DFT results

Experiment gives unstrained FeBr2 (hexagonal, P-3m1) an ordered moment of 4.4 μB (for Fe, neutron diffraction). iron dibromide (P-3m1) (constrained to the FeCl2 lattice) was studied in DFT (LDA), where its mean density of states in a window of roughly ±0.2 eV centred on E_F equals 0.700 states/eV per atom, its average v_F equals 1.597 10⁵ m/s, its spin polarization near the Fermi level equals -98.12 % and its maximum local spin moment equals 3.287 Bohr magnetons.
A sheet of Cd2SSe was studied in DFT-PBE (remark: doubtful), where its conduction band minimum below the vacuum level equals 4.48 eV.
SbFeO3 (R3c) (ferromagnetic (0001) sheets with alternating magnetization) was studied in DFT-r2SCAN, where its theoretical bandgap equals 1.52 eV.
Within DFT-PBE, MnAu4 (I4/m) is found to have a ρ × λ (directional average) of 11.55 10⁻¹⁶ Ω m², a product of resistivity and electron mean free path in the ab plane of 11.22 10⁻¹⁶ Ω m² and an out-of-plane (c-axis) ρλ product of 12.27 10⁻¹⁶ Ω m².
V2Nb3TaN6 (P3m1) ((0001) plane strained biaxially by +0.75%) was studied in DFT-r2SCAN, where its V/N equals 10.3 Å³ per atom.
FeY2NaO6 (R-3) (+3% uniaxial strain parallel to [0001]) was studied in mBJ, where its effective mass of electrons equals 2.85 mₑ.
AlB2N3 (Fmm2) (under 3 GPa pressure) was studied in r2SCAN+rVV10, where its lowest zone-center optical phonon frequency (negative if imaginary) equals -123.5 1/cm.
MoNbAs2 (Pmm2) ((010) plane strained biaxially by +3%) was studied in DFT-PBE, where its mean density of states in a window of roughly ±0.2 eV centred on E_F equals 0.460 states/eV per atom and its average v_F equals 3.373 10⁵ m/s.
Within DFT-r2SCAN, RhCu2 (P-3m1) is found to have a formation energy of 0.03 eV atom⁻¹.
Within DFT-PBE, BiInBa2 (Amm2) (applied [100]–[001] shear of +2.4%) is found to have an average distance from each atom to its closest neighbor of 3.425 Å, a minimum first-shell coordination distance d_min of Bi of 3.167 Å and a d_max from Bi to its first coordination shell of 3.184 Å.
Within DFT-PBEsol, ZrLiSiAs (P4/nmm) is found to have a V/N of 16.3 Å³ per atom.
Within PBE+D3(BJ), a sheet of Sb2Te3 (-1% biaxial strain in its plane) is found to have a conduction band minimum below the vacuum level of 3.95 eV.
Within PBE0@PBE, ordered Sn0.5Ge0.5N (Ima2) ((001) plane strained biaxially by -2.25%) is found to have a theoretical bandgap of 1.74 eV.
In3Ag (I4/mmm) ((001) plane strained biaxially by -2%) was studied in DFT (LDA), where its V/N equals 21.5 Å³ per atom.
Within PBE+D2, rock-salt LiCl (Fm-3m) is found to have a directionally averaged hole effective mass (harmonic mean) of 1.143 mₑ.
NiCoW4 (R-3m) was studied in DFT-PBEsol, where its mean density of states in a window of roughly ±0.2 eV centred on E_F equals 1.092 states/eV per atom, its spin polarization near the Fermi level equals -4.79 % and its maximum local spin moment equals 0.621 Bohr magnetons.